Relaxed structures from a DFT study of these cases:
- an N vacancy with added H near the interface of pseudomorphic Al0.25Ga0.75N on GaN(0001)
- an N vacancy near the interface of pseudomorphic Al0.25Ga0.75N on GaN(0001)

They can include metastable forms and reference structures, such as a clean host or a free molecule. Learned potentials proposed many of the starting structures, and made any amorphous part.

A periodic cell (Al20Ga140HN159, charge +1, net moment 1 μB), relaxed in r2SCAN:
320
Lattice="12.7344 0 0 0 11.0283 0 0 0 25.7721" pbc="T T T"
N -0.001 1.839 0.721
N 3.185 1.836 0.675
N 6.369 1.838 0.719
N 9.55 1.837 0.674
N 1.591 4.593 0.721
N 4.779 4.593 0.72
N 7.958 4.594 0.719
N 11.144 4.593 0.721
N 0 7.351 0.676
N 3.185 7.353 0.72
N 6.369 7.352 0.673
N 9.55 7.354 0.72
N 1.594 10.107 0.721
N 4.776 10.107 0.719
N 7.961 10.107 0.718
N 11.14 10.107 0.72
Ga 1.597 0.921 1.341
Ga 4.772 0.92 1.341
Ga 7.965 0.92 1.342
Ga 11.137 0.921 1.342
Ga 3.185 3.669 1.341
Ga 9.551 3.668 1.342
Ga 1.587 6.436 1.341
Ga 4.783 6.436 1.34
Ga 7.954 6.435 1.342
Ga 11.147 6.435 1.341
Ga -0.001 9.184 1.341
Ga 6.369 9.183 1.342
Ga 0 3.675 1.354
Ga 6.369 3.674 1.353
Ga 3.185 9.19 1.352
Ga 9.55 9.189 1.354
N 1.596 0.92 3.296
N 4.779 0.92 3.296
N 7.964 0.919 3.298
N 11.142 0.92 3.298
N 0.003 3.677 3.306
N 3.188 3.674 3.297
N 6.373 3.675 3.303
N 9.554 3.673 3.298
N 1.593 6.436 3.298
N 4.783 6.436 3.295
N 7.961 6.434 3.297
N 11.145 6.435 3.297
N 0.001 9.19 3.296
N 3.188 9.193 3.303
N 6.372 9.188 3.297
N 9.553 9.191 3.305
Ga 0.002 1.837 3.927
Ga 3.188 1.836 3.927
Ga 6.372 1.837 3.929
Ga 9.553 1.838 3.934
Ga 1.597 4.597 3.925
Ga 4.782 4.597 3.924
Ga 7.964 4.597 3.93
Ga 11.144 4.596 3.928
Ga 0.001 7.355 3.928
Ga 3.19 7.354 3.924
Ga 6.373 7.354 3.933
Ga 9.553 7.353 3.93
Ga 1.594 10.11 3.926
Ga 4.781 10.11 3.929
Ga 7.962 10.11 3.933
Ga 11.145 10.11 3.93
N 0.004 1.838 5.886
N 3.191 1.834 5.882
N 6.375 1.839 5.886
N 9.555 1.839 5.891
N 1.602 4.599 5.886
N 4.789 4.599 5.88
N 7.968 4.598 5.887
N 11.147 4.597 5.886
N 0.001 7.359 5.883
N 3.195 7.359 5.88
N 6.377 7.355 5.889
N 9.554 7.355 5.888
N 1.596 10.11 5.883
N 4.784 10.111 5.886
N 7.964 10.111 5.891
N 11.145 10.112 5.888
Ga 1.597 0.918 6.509
Ga 4.786 0.918 6.515
Ga 7.964 0.919 6.522
Ga 11.145 0.92 6.516
Ga 0.005 3.678 6.504
Ga 3.201 3.673 6.495
Ga 6.379 3.676 6.515
Ga 9.555 3.677 6.516
Ga 1.599 6.448 6.495
Ga 4.784 6.437 6.51
Ga 7.966 6.434 6.521
Ga 11.145 6.437 6.511
Ga 0.004 9.197 6.515
Ga 3.19 9.197 6.513
Ga 6.373 9.192 6.521
Ga 9.555 9.191 6.523
N 3.214 3.669 8.45
N 1.597 0.919 8.469
N 4.788 0.918 8.472
N 7.966 0.919 8.481
N 11.146 0.922 8.477
N 0.014 3.682 8.472
N 6.385 3.675 8.475
N 9.559 3.676 8.477
N 4.786 6.438 8.468
N 7.968 6.434 8.482
N 11.146 6.437 8.471
N 1.601 6.461 8.45
N 0.003 9.201 8.475
N 3.19 9.204 8.474
N 6.374 9.192 8.48
N 9.557 9.191 8.485
Ga 1.631 4.616 9.017
Ga 0.007 1.835 9.083
Ga 3.193 1.83 9.085
Ga 6.375 1.838 9.111
Ga 9.554 1.839 9.11
Ga 4.798 4.601 9.087
Ga 7.971 4.597 9.113
Ga 11.146 4.601 9.084
Ga 3.201 7.366 9.087
Ga 6.377 7.355 9.108
Ga 9.556 7.353 9.115
Ga 12.733 7.363 9.086
Ga 1.595 10.114 9.11
Ga 4.786 10.113 9.111
Ga 7.963 10.11 9.115
Ga 11.147 10.114 9.113
N 3.186 1.823 11.044
N 1.686 4.648 10.965
N 4.812 4.605 11.049
N 3.21 7.378 11.049
N 12.725 7.364 11.046
N 0.002 1.846 11.061
N 6.371 1.835 11.073
N 9.553 1.838 11.069
N 7.98 4.595 11.076
N 11.155 4.592 11.061
N 9.563 7.343 11.079
N 6.377 7.352 11.066
N 1.587 10.121 11.076
N 4.784 10.114 11.072
N 7.962 10.107 11.075
N 11.147 10.119 11.076
Ga 0.055 3.706 11.532
Ga 3.249 3.656 11.622
Ga 1.608 6.498 11.623
Ga 1.589 0.93 11.71
Ga 4.779 0.917 11.708
Ga 7.961 0.915 11.71
Ga 11.14 0.926 11.707
Ga 6.386 3.674 11.698
Ga 9.562 3.668 11.708
Ga 4.786 6.439 11.699
Ga 7.963 6.433 11.71
Ga 11.152 6.426 11.712
Ga 3.188 9.207 11.698
Ga 6.37 9.187 11.71
Ga 9.554 9.187 11.699
Ga 12.731 9.195 11.709
Ga 1.326 4.44 13.528
N 3.12 3.633 13.614
N 6.334 3.671 13.649
N 1.525 6.398 13.615
N 3.154 9.173 13.649
N 4.712 0.933 13.671
N 7.976 0.927 13.674
N 11.102 0.938 13.672
N 1.569 0.966 13.679
N 9.546 3.627 13.672
N 4.785 6.442 13.663
N 7.918 6.441 13.672
N 11.18 6.386 13.68
N 6.353 9.147 13.671
N 12.723 9.13 13.673
N 9.55 9.171 13.65
Al 3.15 1.844 14.275
Ga 6.346 1.828 14.289
Al 9.533 1.825 14.285
Ga 4.721 4.592 14.28
Ga 7.933 4.59 14.291
Ga 3.152 7.313 14.28
Al 6.351 7.344 14.275
Ga 9.544 7.328 14.294
Al 12.728 7.318 14.276
Ga 1.568 10.106 14.293
Ga 4.755 10.097 14.288
Ga 7.949 10.095 14.29
Ga 11.136 10.092 14.293
Ga 12.68 1.851 14.358
Ga 11.125 4.539 14.358
H 1.737 4.679 15.459
N 3.17 1.838 16.172
N 9.539 1.829 16.177
N 6.354 1.865 16.244
N 4.784 4.566 16.238
N 7.916 4.568 16.244
N 6.353 7.34 16.169
N 12.73 7.342 16.173
N 3.164 7.375 16.239
N 9.544 7.377 16.246
N 1.611 10.088 16.246
N 4.733 10.082 16.242
N 7.979 10.081 16.244
N 11.101 10.083 16.247
N 12.723 1.859 16.296
N 11.156 4.572 16.295
N 1.565 4.579 16.453
Al 6.355 3.668 16.846
Al 3.175 9.184 16.846
Ga 1.599 0.909 16.876
Ga 4.761 0.909 16.854
Ga 7.949 0.91 16.857
Ga 11.109 0.903 16.878
Ga 3.226 3.628 16.924
Al 12.69 3.649 16.903
Ga 9.52 3.653 16.877
Ga 4.768 6.428 16.857
Ga 7.941 6.429 16.857
Ga 11.139 6.443 16.877
Ga 1.574 6.492 16.925
Ga 6.356 9.172 16.853
Al 9.538 9.18 16.851
Ga 12.722 9.182 16.86
N 6.357 3.671 18.736
N 3.175 9.182 18.737
N 9.542 9.183 18.74
N 1.621 0.931 18.823
N 4.733 0.931 18.808
N 7.982 0.932 18.809
N 11.099 0.93 18.823
N 9.54 3.631 18.822
N 12.726 3.67 18.774
N 4.798 6.445 18.81
N 7.918 6.445 18.809
N 11.17 6.45 18.824
N 6.358 9.145 18.806
N 12.726 9.146 18.812
N 3.185 3.625 18.852
N 1.551 6.458 18.853
Al 3.181 1.823 19.442
Ga 6.358 1.839 19.42
Al 9.538 1.83 19.428
Ga 12.727 1.832 19.438
Ga 1.581 4.587 19.447
Ga 4.784 4.59 19.439
Ga 7.941 4.587 19.425
Ga 11.135 4.589 19.438
Al 6.36 7.347 19.417
Ga 3.185 7.36 19.44
Ga 9.539 7.355 19.426
Al 12.721 7.354 19.443
Ga 1.592 10.096 19.427
Ga 4.763 10.099 19.419
Ga 7.955 10.099 19.419
Ga 11.126 10.096 19.428
N 3.179 1.83 21.32
N 9.544 1.833 21.311
N 6.362 7.347 21.303
N 12.726 7.35 21.322
N 6.361 1.872 21.374
N 12.729 1.869 21.386
N 1.555 4.572 21.391
N 4.806 4.574 21.386
N 7.919 4.572 21.377
N 11.168 4.573 21.385
N 3.182 7.387 21.386
N 9.544 7.386 21.377
N 1.619 10.084 21.379
N 4.737 10.085 21.373
N 7.986 10.086 21.373
N 11.104 10.085 21.379
Ga 1.593 0.915 21.992
Ga 4.767 0.916 21.988
Ga 7.959 0.917 21.984
Ga 11.129 0.917 21.988
Ga 3.182 3.663 21.992
Al 6.364 3.671 21.988
Ga 9.543 3.664 21.988
Al 12.728 3.671 21.992
Ga 1.581 6.436 21.992
Ga 4.781 6.435 21.991
Ga 7.946 6.433 21.984
Ga 11.14 6.434 21.992
Al 3.18 9.188 21.989
Ga 6.362 9.178 21.981
Al 9.544 9.186 21.985
Ga 12.728 9.181 21.992
N 1.624 0.936 23.942
N 4.74 0.935 23.939
N 7.991 0.936 23.936
N 11.104 0.936 23.939
N 3.182 3.633 23.942
N 9.547 3.633 23.939
N 6.365 3.672 23.876
N 12.731 3.673 23.879
N 1.555 6.451 23.942
N 4.809 6.451 23.941
N 7.921 6.45 23.936
N 11.174 6.451 23.942
N 6.365 9.147 23.934
N 12.731 9.149 23.942
N 3.181 9.189 23.877
N 9.547 9.187 23.874
Ga 6.366 1.839 24.542
Ga 12.731 1.839 24.543
Ga 1.586 4.59 24.543
Ga 4.779 4.59 24.543
Ga 7.953 4.591 24.542
Ga 11.143 4.59 24.543
Ga 3.182 7.355 24.543
Ga 9.547 7.355 24.542
Ga 1.594 10.104 24.544
Ga 4.771 10.104 24.542
Ga 7.96 10.104 24.54
Ga 11.135 10.104 24.543
Al 3.183 1.835 24.551
Al 9.547 1.835 24.55
Al 6.366 7.35 24.55
Al 12.732 7.35 24.552

A periodic cell (Al20Ga140HN159, charge +1, net moment 1 μB), relaxed in r2SCAN:
320
Lattice="12.7344 0 0 0 11.0283 0 0 0 25.7721" pbc="T T T"
N -0.001 1.843 0.718
N 3.183 1.841 0.674
N 6.367 1.843 0.718
N 9.55 1.841 0.672
N 1.59 4.597 0.719
N 4.777 4.597 0.718
N 7.957 4.597 0.717
N 11.144 4.597 0.718
N -0.001 7.355 0.674
N 3.183 7.357 0.718
N 6.367 7.355 0.671
N 9.55 7.357 0.717
N 1.592 10.111 0.718
N 4.773 10.112 0.718
N 7.96 10.111 0.717
N 11.14 10.111 0.718
Ga 1.596 0.926 1.341
Ga 4.769 0.926 1.342
Ga 7.963 0.926 1.341
Ga 11.136 0.926 1.341
Ga 3.183 3.674 1.342
Ga 9.55 3.674 1.342
Ga 1.586 6.439 1.342
Ga 4.78 6.44 1.341
Ga 7.953 6.439 1.34
Ga 11.146 6.439 1.342
Ga -0.001 9.188 1.342
Ga 6.366 9.188 1.34
Ga -0.001 3.68 1.354
Ga 6.367 3.68 1.353
Ga 3.183 9.194 1.353
Ga 9.55 9.194 1.352
N 1.591 0.931 3.299
N 4.771 0.93 3.299
N 7.959 0.93 3.298
N 11.139 0.931 3.298
N 3.182 3.683 3.3
N 6.365 3.686 3.305
N 9.549 3.683 3.299
N 12.732 3.686 3.307
N 1.588 6.444 3.3
N 4.775 6.443 3.297
N 7.955 6.443 3.297
N 11.142 6.443 3.299
N 3.181 9.2 3.305
N 6.364 9.197 3.297
N 9.549 9.2 3.305
N 12.732 9.199 3.299
Ga 3.181 1.848 3.937
Ga 6.364 1.847 3.932
Ga 9.549 1.848 3.936
Ga 12.732 1.847 3.933
Ga 1.591 4.605 3.932
Ga 4.773 4.606 3.931
Ga 7.958 4.605 3.931
Ga 11.14 4.605 3.932
Ga 3.183 7.362 3.93
Ga 6.365 7.362 3.933
Ga 9.548 7.361 3.93
Ga 12.732 7.363 3.934
Ga 1.589 10.122 3.932
Ga 4.774 10.12 3.931
Ga 7.955 10.12 3.929
Ga 11.141 10.121 3.93
N 3.178 1.853 5.895
N 6.362 1.853 5.89
N 9.548 1.853 5.895
N 12.731 1.856 5.894
N 1.589 4.61 5.893
N 4.772 4.61 5.89
N 7.957 4.609 5.889
N 11.139 4.611 5.893
N 3.182 7.37 5.889
N 6.363 7.367 5.889
N 9.546 7.368 5.889
N 12.732 7.37 5.891
N 1.589 10.13 5.891
N 4.772 10.126 5.889
N 7.953 10.126 5.887
N 11.14 10.129 5.889
Ga 1.585 0.938 6.527
Ga 4.771 0.934 6.522
Ga 7.953 0.935 6.52
Ga 11.141 0.937 6.525
Ga 3.183 3.692 6.521
Ga 6.364 3.691 6.521
Ga 9.546 3.692 6.521
Ga 12.731 3.693 6.521
Ga 4.772 6.449 6.52
Ga 7.953 6.447 6.517
Ga 1.591 6.451 6.514
Ga 11.138 6.452 6.516
Ga 3.18 9.209 6.52
Ga 6.362 9.206 6.518
Ga 9.545 9.21 6.513
Ga 12.732 9.211 6.516
N 1.578 0.949 8.493
N 4.767 0.94 8.482
N 7.951 0.941 8.478
N 11.143 0.945 8.491
N 3.182 3.696 8.483
N 6.364 3.696 8.484
N 9.549 3.696 8.484
N 12.73 3.703 8.492
N 7.951 6.449 8.475
N 1.592 6.457 8.475
N 4.77 6.452 8.479
N 11.137 6.46 8.48
N 3.176 9.216 8.482
N 6.359 9.209 8.477
N 9.543 9.218 8.472
N 12.732 9.219 8.473
Ga 3.178 1.858 9.115
Ga 6.359 1.857 9.112
Ga 9.542 1.855 9.11
Ga 12.725 1.869 9.126
Ga 1.596 4.623 9.095
Ga 4.774 4.617 9.112
Ga 7.957 4.614 9.113
Ga 11.134 4.623 9.098
Ga 0.003 7.383 9.09
Ga 3.184 7.378 9.106
Ga 6.362 7.372 9.107
Ga 9.535 7.38 9.091
Ga 1.586 10.137 9.113
Ga 4.772 10.131 9.112
Ga 7.948 10.131 9.105
Ga 11.138 10.129 9.104
N 0.007 7.392 11.045
N 9.528 7.386 11.046
N 3.17 1.862 11.075
N 6.354 1.858 11.071
N 9.542 1.853 11.067
N 12.715 1.901 11.126
N 1.604 4.638 11.071
N 4.772 4.617 11.075
N 7.967 4.611 11.078
N 11.13 4.645 11.084
N 3.185 7.383 11.067
N 6.363 7.369 11.064
N 4.772 10.135 11.072
N 7.941 10.133 11.063
N 11.139 10.129 11.063
N 1.582 10.152 11.076
Ga 11.133 6.505 11.635
Ga 4.764 0.941 11.711
Ga 7.942 0.937 11.701
Ga 11.121 0.928 11.71
Ga 1.579 0.957 11.722
Ga 3.188 3.695 11.704
Ga 6.368 3.695 11.7
Ga 9.551 3.684 11.709
Ga 0.002 3.763 11.67
Ga 1.593 6.482 11.691
Ga 4.773 6.456 11.703
Ga 7.952 6.451 11.698
Ga 3.179 9.223 11.694
Ga 6.357 9.205 11.705
Ga 9.532 9.221 11.683
Ga 12.732 9.224 11.701
N 11.155 6.703 13.589
N 3.176 9.217 13.644
N 9.505 9.217 13.632
N 7.946 0.935 13.663
N 11.056 0.853 13.664
N 1.581 0.977 13.69
N 4.716 0.958 13.673
N 9.599 3.592 13.666
N 3.151 3.66 13.668
N 6.381 3.691 13.651
N 7.925 6.445 13.662
N 1.566 6.501 13.653
N 4.8 6.459 13.665
N 0.008 9.193 13.664
N 6.348 9.155 13.668
H 11.063 5.754 13.939
Al 9.509 1.774 14.276
Al 3.159 1.856 14.291
Ga 6.345 1.852 14.291
Ga 4.783 4.609 14.289
Ga 8.003 4.593 14.293
Ga 1.598 4.668 14.269
Al 0.041 7.423 14.278
Ga 3.203 7.382 14.29
Al 6.359 7.351 14.273
Ga 9.474 7.42 14.293
Ga 1.594 10.127 14.3
Ga 4.769 10.126 14.291
Ga 7.923 10.12 14.291
Ga 11.114 10.061 14.297
Ga 12.659 1.706 14.381
Ga 11.431 3.857 14.354
N 3.181 1.826 16.178
N 9.551 1.807 16.168
N 6.366 1.865 16.244
N 11.221 4.51 16.204
N 1.552 4.554 16.215
N 4.809 4.568 16.239
N 7.945 4.56 16.24
N 0.006 7.34 16.155
N 6.37 7.339 16.165
N 3.185 7.375 16.241
N 9.552 7.367 16.233
N 1.626 10.07 16.249
N 4.744 10.083 16.245
N 7.987 10.076 16.245
N 11.106 10.061 16.249
N 0.013 1.804 16.325
Ga 9.558 3.642 16.845
Ga 3.193 3.654 16.85
Al 6.374 3.665 16.846
Ga 1.586 6.426 16.85
Ga 11.158 6.398 16.806
Ga 1.626 0.884 16.893
Ga 4.773 0.913 16.859
Ga 7.956 0.905 16.861
Ga 11.117 0.88 16.888
Al 0.03 3.629 16.888
Ga 4.786 6.426 16.855
Ga 7.952 6.42 16.853
Ga -0.001 9.169 16.864
Al 3.189 9.175 16.854
Ga 6.364 9.17 16.855
Al 9.545 9.169 16.857
N 6.372 3.665 18.733
N 3.186 9.175 18.74
N 9.55 9.172 18.741
N 1.637 0.916 18.834
N 4.745 0.927 18.81
N 7.993 0.925 18.81
N 11.106 0.916 18.828
N 3.186 3.627 18.801
N 9.56 3.622 18.796
N 0.013 3.655 18.757
N 1.562 6.434 18.797
N 4.811 6.44 18.805
N 7.928 6.438 18.802
N 11.18 6.425 18.77
N 0.001 9.135 18.81
N 6.367 9.14 18.807
Ga 0.005 1.82 19.431
Al 3.191 1.828 19.426
Ga 6.369 1.835 19.42
Al 9.55 1.824 19.423
Ga 1.596 4.58 19.429
Ga 4.787 4.581 19.416
Ga 7.959 4.578 19.413
Ga 11.154 4.576 19.416
Ga 3.187 7.345 19.418
Al 6.37 7.341 19.415
Ga 9.557 7.337 19.408
Al 12.733 7.331 19.405
Ga 1.602 10.083 19.431
Ga 4.772 10.095 19.421
Ga 7.965 10.091 19.421
Ga 11.135 10.083 19.429
N 3.187 1.832 21.308
N 9.552 1.831 21.305
N 0 7.339 21.293
N 6.37 7.343 21.3
N 0.002 1.865 21.379
N 6.369 1.868 21.372
N 1.563 4.568 21.376
N 4.811 4.568 21.369
N 7.93 4.566 21.366
N 11.178 4.567 21.368
N 3.184 7.381 21.37
N 9.556 7.378 21.363
N 1.625 10.078 21.38
N 4.744 10.082 21.373
N 7.993 10.081 21.372
N 11.111 10.078 21.378
Ga 1.602 0.913 21.984
Ga 4.772 0.915 21.983
Ga 7.966 0.915 21.982
Ga 11.136 0.913 21.984
Al 0.002 3.667 21.982
Ga 3.188 3.662 21.985
Al 6.37 3.669 21.979
Ga 9.553 3.661 21.981
Ga 1.586 6.43 21.981
Ga 4.784 6.429 21.979
Ga 7.955 6.428 21.976
Ga 11.151 6.427 21.98
Ga 0.001 9.169 21.982
Al 3.186 9.181 21.983
Ga 6.368 9.174 21.98
Al 9.551 9.178 21.98
N 1.628 0.936 23.936
N 4.742 0.936 23.935
N 7.994 0.936 23.934
N 11.108 0.935 23.936
N 3.185 3.634 23.936
N 9.552 3.633 23.933
N 0.001 3.673 23.871
N 6.368 3.674 23.869
N 7.925 6.45 23.93
N 11.178 6.45 23.933
N 1.557 6.451 23.933
N 4.811 6.45 23.932
N 0 9.145 23.935
N 6.367 9.147 23.933
N 3.185 9.186 23.872
N 9.55 9.185 23.87
Ga 0.001 1.84 24.539
Al 3.185 1.836 24.549
Ga 6.368 1.841 24.539
Al 9.551 1.836 24.547
Ga 1.588 4.591 24.539
Ga 4.781 4.591 24.539
Ga 7.956 4.591 24.538
Ga 11.147 4.59 24.539
Al 0 7.349 24.549
Al 6.368 7.35 24.545
Ga 3.184 7.354 24.539
Ga 9.551 7.353 24.538
Ga 1.596 10.103 24.539
Ga 4.772 10.104 24.539
Ga 7.963 10.104 24.538
Ga 11.138 10.103 24.538

A periodic cell (Al20Ga140HN159, charge +1, net moment 1 μB), relaxed in r2SCAN:
320
Lattice="12.7344 0 0 0 11.0283 0 0 0 25.7721" pbc="T T T"
N 0.001 1.84 0.719
N 3.184 1.838 0.672
N 6.368 1.84 0.717
N 9.552 1.838 0.673
N 1.591 4.594 0.718
N 4.778 4.594 0.717
N 7.959 4.594 0.719
N 11.146 4.594 0.719
N 0.001 7.353 0.673
N 3.184 7.354 0.717
N 6.368 7.352 0.672
N 9.552 7.354 0.719
N 1.594 10.108 0.717
N 4.775 10.108 0.715
N 7.962 10.108 0.718
N 11.143 10.109 0.719
Ga 1.598 0.921 1.341
Ga 4.772 0.921 1.34
Ga 7.966 0.921 1.341
Ga 11.139 0.922 1.343
Ga 3.185 3.67 1.341
Ga 9.552 3.67 1.342
Ga 1.588 6.436 1.341
Ga 4.782 6.436 1.34
Ga 7.956 6.436 1.342
Ga 11.149 6.436 1.342
Ga 0.001 9.184 1.342
Ga 6.369 9.184 1.34
Ga 0.001 3.676 1.354
Ga 6.369 3.676 1.352
Ga 3.185 9.19 1.352
Ga 9.552 9.19 1.354
N 1.599 0.915 3.299
N 4.78 0.915 3.296
N 7.968 0.915 3.298
N 11.147 0.916 3.3
N 0.005 3.671 3.307
N 3.189 3.669 3.298
N 6.375 3.672 3.305
N 9.557 3.67 3.3
N 1.594 6.429 3.298
N 4.784 6.43 3.296
N 7.964 6.43 3.299
N 11.15 6.429 3.3
N 0.005 9.182 3.3
N 3.189 9.185 3.304
N 6.374 9.184 3.296
N 9.557 9.185 3.307
Ga 0.006 1.832 3.933
Ga 3.191 1.832 3.932
Ga 6.375 1.832 3.929
Ga 9.557 1.834 3.937
Ga 1.598 4.59 3.931
Ga 4.782 4.591 3.928
Ga 7.967 4.591 3.933
Ga 11.148 4.591 3.934
Ga 0.005 7.346 3.936
Ga 3.19 7.345 3.928
Ga 6.374 7.347 3.933
Ga 9.558 7.346 3.935
Ga 1.597 10.103 3.931
Ga 4.784 10.104 3.928
Ga 7.965 10.104 3.932
Ga 11.149 10.105 3.933
N 0.011 1.828 5.894
N 3.195 1.828 5.89
N 6.381 1.829 5.886
N 9.563 1.831 5.896
N 1.602 4.586 5.892
N 4.788 4.586 5.886
N 7.973 4.587 5.892
N 11.154 4.586 5.895
N 0.007 7.341 5.895
N 3.194 7.34 5.887
N 6.379 7.343 5.89
N 9.564 7.342 5.895
N 1.601 10.097 5.89
N 4.788 10.099 5.885
N 7.972 10.1 5.89
N 11.152 10.101 5.892
Ga 1.604 0.907 6.516
Ga 4.791 0.907 6.513
Ga 7.971 0.909 6.52
Ga 11.153 0.909 6.522
Ga 0.01 3.666 6.521
Ga 3.198 3.667 6.512
Ga 6.38 3.667 6.517
Ga 9.563 3.669 6.527
Ga 1.602 6.425 6.518
Ga 4.787 6.424 6.516
Ga 7.971 6.425 6.523
Ga 11.152 6.42 6.53
Ga 0.008 9.179 6.52
Ga 3.198 9.178 6.514
Ga 6.38 9.181 6.519
Ga 9.562 9.18 6.525
N 1.611 0.899 8.479
N 4.797 0.903 8.47
N 7.977 0.905 8.479
N 11.157 0.907 8.485
N 0.017 3.659 8.492
N 3.202 3.664 8.472
N 6.385 3.663 8.477
N 9.57 3.668 8.493
N 1.603 6.421 8.481
N 4.791 6.42 8.475
N 7.975 6.424 8.481
N 11.155 6.41 8.497
N 0.008 9.172 8.48
N 3.203 9.171 8.473
N 6.384 9.178 8.477
N 9.568 9.176 8.488
Ga 0.019 1.816 9.096
Ga 3.211 1.824 9.088
Ga 6.386 1.825 9.105
Ga 9.563 1.827 9.111
Ga 1.615 4.583 9.092
Ga 4.795 4.584 9.102
Ga 7.972 4.589 9.11
Ga 11.162 4.574 9.128
Ga 0.011 7.336 9.114
Ga 3.201 7.333 9.105
Ga 6.381 7.341 9.108
Ga 9.564 7.338 9.121
Ga 1.608 10.08 9.093
Ga 4.794 10.095 9.105
Ga 7.973 10.096 9.112
Ga 11.158 10.098 9.117
N 3.218 1.82 11.043
N 1.611 10.065 11.049
N 0.038 1.8 11.081
N 6.388 1.824 11.064
N 9.565 1.831 11.068
N 1.629 4.581 11.068
N 4.794 4.582 11.061
N 7.974 4.593 11.068
N 11.185 4.552 11.128
N 0.008 7.33 11.076
N 3.198 7.321 11.066
N 6.38 7.34 11.065
N 9.573 7.332 11.086
N 4.795 10.092 11.065
N 7.976 10.095 11.072
N 11.165 10.108 11.082
Ga 1.649 0.87 11.635
Ga 4.805 0.899 11.696
Ga 7.973 0.904 11.702
Ga 11.152 0.918 11.711
Ga 0.071 3.632 11.663
Ga 3.221 3.649 11.688
Ga 6.383 3.663 11.691
Ga 9.544 3.662 11.714
Ga 1.603 6.421 11.701
Ga 4.795 6.416 11.702
Ga 7.967 6.428 11.712
Ga 11.158 6.409 11.725
Ga 0.014 9.171 11.704
Ga 3.209 9.158 11.684
Ga 6.385 9.174 11.706
Ga 9.57 9.182 11.703
N 1.828 0.779 13.588
N 6.348 3.662 13.64
N 3.219 9.125 13.633
N 4.779 0.909 13.658
N 7.978 0.92 13.663
N 11.106 1.014 13.668
N 3.21 3.608 13.651
N 9.443 3.648 13.667
N 1.543 6.399 13.667
N 4.816 6.429 13.666
N 11.166 6.41 13.691
N 7.928 6.465 13.675
N 0.006 9.136 13.669
N 6.382 9.144 13.666
N 9.585 9.211 13.653
H 0.951 1.154 13.937
Al 3.261 1.822 14.274
Ga 6.374 1.828 14.29
Al 9.486 1.849 14.279
Ga 12.254 2.473 14.348
Ga 1.636 4.547 14.268
Ga 4.784 4.589 14.293
Ga 7.895 4.618 14.301
Ga 3.198 7.306 14.29
Al 12.722 7.326 14.288
Al 6.365 7.354 14.278
Ga 9.545 7.373 14.299
Ga 1.637 9.992 14.292
Ga 4.792 10.086 14.285
Ga 7.966 10.102 14.29
Ga 11.178 10.155 14.296
Ga 10.98 4.61 14.386
N 3.176 1.846 16.152
N 6.352 1.882 16.244
N 9.526 1.861 16.17
N 12.701 1.954 16.202
N 1.529 4.58 16.215
N 4.784 4.582 16.243
N 3.17 7.389 16.24
N 6.353 7.36 16.17
N 9.534 7.415 16.25
N 12.719 7.366 16.174
N 1.615 10.102 16.231
N 4.736 10.093 16.238
N 7.979 10.104 16.243
N 11.11 10.121 16.242
N 7.896 4.594 16.254
N 11.115 4.632 16.328
Ga 1.57 0.951 16.802
Ga 11.119 0.951 16.845
Ga 3.166 3.671 16.85
Ga 1.57 6.451 16.849
Al 3.178 9.197 16.849
Al 9.541 9.216 16.85
Ga 4.76 0.922 16.854
Ga 7.946 0.93 16.861
Al 6.344 3.682 16.857
Ga 9.501 3.681 16.891
Al 12.702 3.729 16.89
Ga 4.771 6.443 16.859
Ga 7.938 6.454 16.864
Ga 11.124 6.489 16.892
Ga 6.36 9.19 16.855
Ga 12.726 9.201 16.855
N 6.35 3.685 18.742
N 3.172 9.2 18.733
N 9.542 9.209 18.738
N 4.727 0.947 18.802
N 7.979 0.95 18.811
N 1.602 0.957 18.767
N 11.1 0.959 18.797
N 3.164 3.65 18.797
N 9.528 3.65 18.831
N 12.719 3.701 18.759
N 1.546 6.461 18.8
N 4.797 6.461 18.808
N 7.915 6.466 18.814
N 11.162 6.479 18.833
N 6.357 9.162 18.807
N 12.725 9.167 18.804
Al 3.165 1.847 19.402
Al 9.537 1.848 19.424
Ga 6.352 1.854 19.421
Ga 12.723 1.86 19.417
Ga 1.577 4.607 19.429
Ga 4.765 4.601 19.419
Ga 7.931 4.606 19.431
Ga 11.127 4.613 19.431
Ga 3.172 7.37 19.416
Al 6.355 7.363 19.419
Ga 9.534 7.381 19.431
Al 12.728 7.37 19.424
Ga 1.587 10.126 19.405
Ga 4.759 10.114 19.417
Ga 7.954 10.117 19.421
Ga 11.128 10.123 19.416
N 3.172 1.846 21.29
N 9.543 1.845 21.306
N 6.358 7.36 21.304
N 12.73 7.363 21.306
N 6.357 1.883 21.372
N 12.727 1.885 21.368
N 1.552 4.586 21.376
N 4.797 4.583 21.371
N 7.914 4.586 21.38
N 11.165 4.587 21.38
N 3.175 7.399 21.369
N 9.541 7.402 21.38
N 1.618 10.104 21.36
N 4.734 10.098 21.369
N 7.984 10.098 21.373
N 11.103 10.101 21.369
Ga 1.59 0.932 21.979
Ga 4.758 0.93 21.976
Ga 7.956 0.93 21.982
Ga 11.129 0.931 21.982
Ga 3.175 3.673 21.98
Al 6.356 3.683 21.983
Ga 9.541 3.676 21.984
Al 12.726 3.685 21.982
Ga 1.579 6.447 21.985
Ga 4.773 6.445 21.98
Ga 7.943 6.447 21.986
Ga 11.142 6.449 21.984
Al 3.175 9.2 21.976
Ga 6.359 9.19 21.981
Al 9.544 9.201 21.983
Ga 12.729 9.195 21.978
N 1.623 0.944 23.931
N 4.735 0.943 23.93
N 7.99 0.944 23.935
N 11.105 0.944 23.935
N 3.179 3.639 23.933
N 9.546 3.64 23.936
N 6.362 3.68 23.872
N 12.73 3.68 23.871
N 1.554 6.457 23.936
N 4.806 6.457 23.933
N 7.92 6.458 23.937
N 11.174 6.459 23.936
N 3.179 9.195 23.867
N 6.363 9.155 23.934
N 9.548 9.197 23.873
N 12.731 9.156 23.932
Al 3.18 1.841 24.547
Ga 6.363 1.846 24.538
Al 9.548 1.842 24.548
Ga 12.731 1.847 24.539
Ga 1.584 4.596 24.539
Ga 4.775 4.597 24.538
Ga 7.951 4.597 24.54
Ga 11.143 4.598 24.539
Ga 3.181 7.362 24.538
Al 6.364 7.356 24.547
Ga 9.548 7.362 24.54
Al 12.732 7.357 24.547
Ga 1.593 10.112 24.538
Ga 4.767 10.111 24.536
Ga 7.959 10.111 24.539
Ga 11.136 10.112 24.54
